DFT results

According to DFT (r2SCAN), pyrite-type GeN2 (space group Pa-3, no. 205) has a maximum polar-mode LO frequency ωLO of 680 cm-1.